With SevenNet-0 (machine-learned potential), we obtain for BaSrCu4O4 in I-4m2 a volume of 16.1 Å³/atom. With WC, we obtain for Zr2BC in R-3m, no. 166 (remark: doubtful: it includes the strain energy of another functional's geometry) an energy of formation of -0.69 eV/atom. Calculations on a (110) film of InSb (about 11 Å thick) with DFT-PBEsol yield an ionization energy of 4.54 eV. With DFT-PBEsol, we obtain for Cu5Ag3O4 in Cm, no. 8 a lattice constant c of 9.172 Å and a β of the conventional cell of 100.6 °.